DFT results

At the optB88-vdW//r²SCAN+rVV10 level, the reaction [C3H3N2]H* + Hf(NMe2)4 → [C3H3N2]Hf(NMe2)3* + HNMe2 (Hf(NMe2)4 = tetrakis(dimethylamido)hafnium) at a full inhibitor layer of imidazole (bound by imidazole + OH* → C3H3N2* + H2O; 3.3 per nm²), less one molecule per cell, on a-HfO2 (6.7 OH/nm²) (1.19 nm² cell) (remark: not checked against measurements; one patch of a glass that a learned potential made; other bonds change too) shows a reaction energy to the adsorbed products, relative to the separated reactants of -2.35 eV and a reaction energy from the separated reactants to the separated products of -1.82 eV.